DFT results

| compound | method | remark | mass density [g/cm^3] | E-modulus [GPa] | mean number of nearest neighbours around a cation | mean bond length [Å] | formation energy [eV/atom] |
|---|---|---|---|---|---|---|---|
| a-Hf24.1Ta4.6Ti3.9O67.4 | r2SCAN+rVV10 | a learned potential made the glass | 8.705 | 134 | 6.27 | 2.074 | -3.57 |
| a-Hf18.3Zr12Si3O66.7 | r2SCAN+rVV10 | a learned potential made the glass | 7.471 | 143 | 6.33 | 2.095 | -3.63 |
| a-Si25.2P3.4B3La2O66.4 | r2SCAN+rVV10 | a learned potential made the glass | 2.488 | 55.1 | 4.03 | 1.664 | -2.91 |
| a-Zn24.1In9.9Sn9O57 | r2SCAN+rVV10 | a learned potential made the glass | 6.289 | 108 | 4.91 | 2.057 | -1.67 |